When H2 adsorbed on amorphous HfO2 with 6.7 OH per nm², carrying the product of O-H* + WF6 → O-WF5* + HF (1.19 nm² cell) is calculated with transition-state theory on r2SCAN+rVV10 (remark: not checked against measurements; one patch of a glass that a learned potential made; the precursor's own reaction is doubtful), the log10 of the rate constant for non-dissociative desorption in s⁻¹ at 450 °C is 13.2.
We ran r2SCAN+rVV10 on the reaction Mo(CO)6 → Mo(CO)5* + CO* at a full inhibitor layer of trimethoxy(propyl)silane (bound by Si(nPr)(OMe)3 → SiC5H13O2* + CH3O*; 1.7 per nm²) on pristine (100) surface of TiN (supercell area of 1.78 nm²) (remark: an unconfirmed saddle) and found that its d(Mo–C) of the reacting pair at the TS is 2.28 Å and its d(C–Ti) of the reacting pair at the TS is 3.03 Å.
When the reaction Hf(NMe2)4 → C8H23HfN4* + H* (by C-H scission; Hf(NMe2)4 = tetrakis(dimethylamido)hafnium) at a full inhibitor layer of FC6H4NH2 (bound by FC6H4NH2 → C6H5NF* + ½ H2; 2.7 per nm²) on clean W(110) surface (supercell area 1.48 nm², p_gas = 10 Pa) is calculated with transition-state theory on r2SCAN+rVV10 (remark: not checked against measurements; a product has no bond to the surface, and might desorb; other bonds change too; with estimated vibrations), the log10 of the net rate per site in s⁻¹ at 150 °C, ignoring competing reactions is 4.1, the log10 of the net rate per site in s⁻¹ at 250 °C, ignoring competing reactions is 4.1 and the log10 of the net rate per site in s⁻¹ at 350 °C, ignoring competing reactions is 4.0.
When the reaction SiH2(NEt2)2 → C8H21N2Si* + H* (by C-H scission; SiH2(NEt2)2 = bis(diethylamino)silane) at a full inhibitor layer of butanethiol (bound by BuSH → C4H9S* + ½ H2; 5.7 per nm²) on clean Ru(0001) surface (supercell area of 1.57 nm²) is calculated with r2SCAN+rVV10 (remark: not checked against measurements; the inhibitors move aside, over an unknown barrier), the energy of the adsorbed products relative to the separated reactants is 1.87 eV.
When the reaction MoOCl4 → MoOCl4* (with its Mo=O added across a bond of the surface's Si, which opens) on amorphous SiO2 with 4.1 F per nm² (1.45 nm² cell) is calculated with r2SCAN+rVV10 (remark: one patch of a glass that a learned potential made; the slab has a lower form), the d_TS(Mo–O) of the bond formed in the reaction is 1.96 Å, the d_TS(O–Si) of the bond formed in the reaction is 1.68 Å, the O–Si separation at the saddle point for the bond that breaks is 2.47 Å and the lower bound on the magnitude of the imaginary vibrational frequency at the transition state is 77 1/cm.
When the reaction [C4H7O2]* + Hf(NMe2)4 → NMe2* + [C4H7O2]Hf(NMe2)3* (Hf(NMe2)4 = tetrakis(dimethylamido)hafnium) at a full inhibitor layer of butanoic acid (bound by nPrCOOH → C4H7O2* + ½ H2; 6.1 per nm²) on bare Cu(111) (1.48 nm² cell, gas at 10 Pa) is calculated with transition-state theory on r2SCAN+rVV10 (remark: not checked against measurements; a surface atom is drawn up, over an unknown barrier; from a constrained structure, not a true saddle; with estimated vibrations), the Arrhenius parameter E_a for the rate constant from the adsorbed state at 250 °C is 3.75 eV, the log₁₀ of the Arrhenius prefactor for the surface reaction starting from the adsorbed state, in s⁻¹, at 250 °C is 9.9, the base-10 logarithm of the unimolecular rate constant from the adsorbed state in s⁻¹ at 250 °C is -26.2 and the log10 of the reactive sticking coefficient at 250 °C is -40.6.